{"compound": "amorphous InGaZnO₄ generated with a cooling rate of 270 K/ps", "system": "O atom (bonded to 2 In and 1 Zn at 1.91 to 2.16 Å), quenched structure 5, no defects", "method": "r2SCAN with semicore states", "remark": "such values missed their lab check; a learned potential made the glass", "quadrupole coupling C_Q of ¹⁷O [MHz]": 2.20}